First-principles data

With DD-PBE0 on HSE06 geometries, we obtain for Ge on Al's site next to interstitial N in wurtzite AlN in P63mc (charge +1, spin 1/2, about Cs symmetry, nucleus: N with 1 N at 1.34 Å, 1 Ge at 1.83 Å and 1 Al at 1.88 Å, part of the defect and with the most spin) a ¹⁴N isotropic hyperfine coupling constant of 21.2 MHz, a ¹⁴N anisotropic hyperfine constant b (A∥ = a + 2b) of 29.9 MHz, a C_Q(¹⁴N) of -2.71 MHz and a Voronoi spin population of the atom of 0.566 electrons.
With DD-PBE0 on HSE06 geometries, we obtain for the Ca(Ga)–As(N) center in wurtzite gallium nitride (charge 0, spin 1/2, about C3v symmetry, nucleus: N with 3 Ga at 1.88 to 1.91 Å and 1 Ca at 2.19 Å, 3.52 Å from the atom with the most spin, mean of 3 alike) a ¹⁴N isotropic hyperfine coupling constant of 1.39 MHz, a ¹⁴N anisotropic hyperfine constant b (A∥ = a + 2b) of 1.17 MHz, a C_Q(¹⁴N) of -2.94 MHz and a Voronoi spin population of the atom of 0.021 electrons.
Calculations on the Si(B)–Si(B) center in h-boron nitride (at the measured lattice, charge +1, spin 1/2, about C1 symmetry, nucleus: N with 2 B at 1.43 Å and 1 Si at 1.69 Å, 1.69 Å from the atom with the most spin) with DD-PBE0 on HSE06 geometries yield a ¹⁴N isotropic hyperfine coupling constant of 20.1 MHz, a ¹⁴N anisotropic hyperfine constant b (A∥ = a + 2b) of 3.18 MHz, a C_Q(¹⁴N) of -1.17 MHz and a Voronoi spin population of the atom of 0.058 electrons.